Computed values

DFT-PBEsol predicts that nitrogen at the oxygen position (site 5 of 5) in SiO2 (silica) in #5 (dopant: N, 12.5%) has a net spin magnetic moment per cell of 1 μB and a maximum local spin moment of 0.505 μB.
PBE+D3(BJ) predicts that a neutral vacancy on the cadmium sublattice in ordered Cd0.25Zn0.75O in #156 (calculated in a cell of 32 atoms) (remark: doubtful: the moment doesn't fit the electron count, so bands are partly filled on this k-mesh) has a net spin magnetic moment per cell of 1.774 μB and a maximum local spin moment of 0.399 μB.